DFT results

When an O atom (bonded to 1 Ga and 2 Zn at 1.82 to 1.96 Å) in amorphous gallium-zinc oxide (1:2 Ga:Zn) (quenched sample no. 4, free of defects) is calculated with LAK on r2SCAN geometries (remark: such values missed their lab check; a learned potential made the glass), the ¹⁷O C_Q is 4.60 MHz.